amorphous form of InGaZnO4, O atom (bonded to 3 In and 1 Zn; 2.79 Å from the defect) at interstitial H (charge -1; as H on metal; nearest metals In at 2.1 Å, In at 2.1 Å, Zn at 2.7 Å, Ga at 2.7 Å and In at 2.7 Å) by HSE06 on r2SCAN geometries (remark: such values missed their lab check; a learned potential made the glass; usually not the lowest form at this charge) -> ¹⁷O quadrupole coupling constant (C_Q) 2.22 MHz
gaseous Nb(NtBu)F2⁺, singlet, cation of: (tert-butylimido)difluoroniobium by ωB97X-D3(BJ) -> Nb–N interatomic distance 1.692 Å, r(Nb-F) (center to ligand) 1.837 Å, θ_F-Nb-F 113 degrees, angle F-Nb-N 105 degrees